Q: What does r2SCAN+rVV10 give for SnCdSe2 [P63mc]?
A: The volume is 30 Å³/atom.

Task: estimate the PBEsol result for Li3H3I2ClBr3 [Cm] (+1% biaxial strain in the (001) plane).
Answer: volume 25 Å³/atom